rev-vdW-DF2//r²SCAN+rVV10 predicts that an inhibitor layer of butyl(dimethylamino)dimethylsilane (bound by SiMe2(nBu)(NMe2) + H* → SiC6H15* + C2H7N) on amorphous SiO2 with 4.1 OH per nm² (1.45 nm² cell) (remark: r2SCAN+rVV10 missed its lab check on layers' densities and losses; one patch of a glass that a learned potential made; the slab has a lower form) has a differential adsorption reaction energy per molecule, 0 → 0.7 molecules/nm² (negative = exothermic) of -1.19 eV, a differential adsorption reaction energy per molecule, 0.7 → 1.4 molecules/nm² (negative = exothermic) of -1.04 eV, a differential adsorption reaction energy per molecule, 1.4 → 2.1 molecules/nm² (negative = exothermic) of -1.12 eV and a differential adsorption reaction energy per molecule, 2.1 → 2.8 molecules/nm² (negative = exothermic) of -0.56 eV.
HSE06 on r²SCAN geometries gives a Ga atom (bonded to 5 O; 3.94 Å from the defect) at interstitial H (charge +1; as a hydroxyl; nearest metals Zn at 2.3 Å, Zn at 2.4 Å, Zn at 2.5 Å, In at 2.5 Å and In at 2.7 Å) in amorphous InGaZnO4 (remark: such values missed their lab check; a learned potential made the glass) a gallium-71 quadrupolar coupling C_Q of -18.7 MHz.